When tetragonal VBiO₄ (space group P4/nbm) (under uniaxial strain of +2.4% in the [100] direction) is calculated with PBE, the calculated bandgap energy is 1.32 eV.

We ran optB88-vdW on GePb4C5 (space group R3m) and found that its calculated bandgap energy is 0.00 eV.

When orthorhombic ordered In₀.₆Ga₀.₂Al₀.₂P (space group Imm2) (+3.6% [100]/[010] shear strain) is calculated with LAK, the electron effective mass is 0.19 mₑ.

When Co3ZnSi5 (space group P3m1) (+3.6% biaxial strain in the (0001) plane) is calculated with r²SCAN (remark: doubtful), the N(E) within ~0.2 eV of EF is 0.515 states/eV per atom.

We ran HSE06@PBE on tetragonal SnMgO₂ (space group I4mm) and found that its calculated smallest direct gap is 2.976 eV.

We ran rSCAN on tetragonal PbCaF₄ (space group P4/mmm) (remark: doubtful: it includes the strain energy of another functional's geometry) and found that its ΔHf is -3.37 eV atom⁻¹.

We ran r²SCAN on monoclinic Al₈C₃Ge₃ (space group C2/m) and found that its calculated bandgap energy is 0.00 eV.

When tetragonal ordered Al₀.₂₅Sc₀.₅In₀.₂₅N (space group I4/mmm) is calculated with PBE, the volume is 11.3 Å³/atom.

We ran SevenNet-0 (machine-learned potential) on tetragonal In₅CuNi₄ (space group P4/m) and found that its elastic stiffness c44 is 29.55 GPa, its VRH Poisson's ratio is 0.448, its longitudinal acoustic velocity (polycrystalline average) is 3.914 km s⁻¹, its polycrystalline transverse sound velocity is 1.203 km s⁻¹ and its Debye temperature from elastic constants is 162.5 K.

We ran PBE on rhombohedral ordered Hf₀.₅Zr₀.₅C (space group R3̄m) and found that its volume is 12.8 Å³/atom.

We ran PBEsol on cubic Pd₂MnSb (space group Pm3̄m) and found that its magnetic moment per atom is 1.08 μ_B/atom. Experiment gives Pd2MnSb (L2_1 Heusler, Fm-3m) a saturation moment per atom of 1.1 μB.

We ran r²SCAN on ZrTiCu2 (space group P4mm) (remark: doubtful: it includes the strain energy of another functional's geometry) and found that its ΔHf is -0.09 eV atom⁻¹.